Simulation summary

1. α-cristobalite SiO₂(101) surface with 4.9 single silanol groups per nm², gain peak (mostly the O-H stretch of OH bonded to Si) in the infrared difference spectrum (after less before, reacting groups only, field normal to the surface, 20 cm-1 line width) of the step O-HfCl3* + HCOOH → O-HfCl2(O2CH)* + HCl (earlier: HfCl4 binds at O-H and loses Cl as HCl), supercell cross-section 1.6 nm²: r2SCAN+rVV10 (remark: not checked against measurements; the product may have lower forms) IR band strength gained per cell, quoted for a single line with the same peak height 5.7 km/mol